Calculated properties

According to PBEsol on r²SCAN geometries, an extra Ag atom in amorphous Al2O3 (charge +1, mean over cells) (remark: not checked against measurements; a learned potential made the glass; a lower path may be missing; the glass settles at the lowest site, which raises the barrier) has a barrier to diffuse 10 Å from its lowest-energy site of 2.24 eV. At the HSE06 on r²SCAN geometries level, an excess Mo atom in non-crystalline TiSi₂O₆ (q = +2 e, averaged over the simulation cells) (remark: not checked against measurements; a learned potential made the glass) shows a barrier to diffuse 10 Å from its lowest-energy site of 2.38 eV. At the DFT-r2SCAN level, an excess Ir atom in non-crystalline Si₄O₅N₂ (q = 0 e, averaged over the simulation cells) (remark: not checked against measurements; a learned potential made the glass) shows a barrier to diffuse 10 Å from its lowest-energy site of 3.90 eV. According to HSE06 on r²SCAN geometries, an excess Mo atom in non-crystalline SrTiO₃ (q = 0 e, averaged over the simulation cells) (remark: not checked against measurements; a learned potential made the glass; a saddle is unconfirmed; an electronic state is unsure) has a barrier to diffuse 10 Å from its lowest-energy site of 4.00 eV. According to HSE06 on r²SCAN geometries, an excess Mn atom in non-crystalline Si₂N₂O (q = 0 e, averaged over the simulation cells) (remark: not checked against measurements; a learned potential made the glass; charge or spin leaves the guest in some cells; an electronic state is unsure; the guest binds to a flaw of the glass in some cells; the glass settles at the lowest site, which raises the barrier) has a barrier to diffuse 10 Å from its lowest-energy site of 3.03 eV. At the HSE06 on r²SCAN geometries level, an excess Ag atom in non-crystalline LaAlO₃ (q = +1 e, averaged over the simulation cells) (remark: not checked against measurements; a learned potential made the glass) shows a barrier to diffuse 10 Å from its lowest-energy site of 2.01 eV.